Computed values

With HISS, we obtain for a Si vacancy near the interface of Si4O5N2 on Si(001) (8.9 Å into the Si from interface 2, at a site bonded to 4 Si) (remark: one site in one model; shallow levels aren't counted; a nearby site is lower; a lower state of another sort isn't counted; the defect moves or rebonds away from this site; a broken-symmetry spin state) a stable charge with the Fermi level at the VBM of Si of 2 e and a stable charge with the Fermi level at the CBM of Si of -2 e.
With TASK, we obtain for a Si dangling bond (backed by three Si) near the interface of HfO2/nitrided SiO2 on Si(001) (1.1 Å into the Si from interface 1, the upper (001) face of Si against SiO2) (remark: one site in one model; shallow levels aren't counted) a stable charge with the Fermi level at the VBM of Si of 1 e and a stable charge with the Fermi level at the CBM of Si of -1 e.
Calculations on H_i close to the Si(001)–Si3N4 boundary (d = 0.5 Å into Si from interface 1, N-bonded (1) for q = +1, Si-bonded (1) for q = -1) with HISS (remark: one site in one model; shallow levels aren't counted; its depth differs with its charge) yield a stable charge with the Fermi level at the VBM of Si of 1 e and a stable charge with the Fermi level at the CBM of Si of -1 e.
Calculations on an O vacancy near the interface of Al2O3 on Si(001) (2.8 Å into the amorphous Al2O3 from interface 1, the upper (001) face of Si against Al2O3, at a site bonded to 3 Al) with r²SCAN (remark: one site in one model; shallow levels aren't counted; a nearby site is lower; a lower state of another sort isn't counted; a lower structure may be missing) yield a stable charge with the Fermi level at the VBM of Si of 2 e and a stable charge with the Fermi level at the CBM of Si of 0.00 e.
With HSE06, we obtain for a silicon vacancy close to the Si(001)/HfO2 interface (Si region, 8.5 Å from its upper (001) boundary with HfO2 (interface no. 1), 4 Si in the site's first coordination shell) (remark: one site in one model; shallow levels aren't counted; the defect moves or rebonds away from this site) a stable charge with the Fermi level at the VBM of Si of 1 e and a stable charge with the Fermi level at the CBM of Si of -2 e.
Calculations on a Si dangling bond (backed by three Si, a centre of the Pb family) near the interface of nitrogen-incorporated SiO2 on Si(110) (located in Si, interface 1 at a distance of 0.8 Å) with HSE06 (remark: one site in one model; shallow levels aren't counted) yield a stable charge with the Fermi level at the VBM of Si of 1 e and a stable charge with the Fermi level at the CBM of Si of -1 e.
Calculations on a threefold-coordinated Si atom (Si_3≡Si•) near the interface of Hf0.5Zr0.5O2/SiO2 on Si(001) (distance from interface 1 0.6 Å, within Si, upper (001) face adjoining SiO2) with HSE06 (remark: one site in one model; shallow levels aren't counted) yield a stable charge with the Fermi level at the VBM of Si of 0.00 e and a stable charge with the Fermi level at the CBM of Si of -1 e.
With HISS, we obtain for a Si dangling bond (backed by three Si, a centre of the Pb family) near the interface of Si2N2O on Si(001) (located in Si, interface 1 at a distance of 0.9 Å) (remark: one site in one model; shallow levels aren't counted) a stable charge with the Fermi level at the VBM of Si of 1 e and a stable charge with the Fermi level at the CBM of Si of -1 e.
With HISS, we obtain for trivalent Si center back-bonded to two Si atoms and one O atom near the interface of Si(001)/SiO2/Al2O3 (d = 0.5 Å into Si, interface 4: lower Si(001)/SiO2) (remark: one site in one model; shallow levels aren't counted) a stable charge with the Fermi level at the VBM of Si of 1 e and a stable charge with the Fermi level at the CBM of Si of 0.00 e.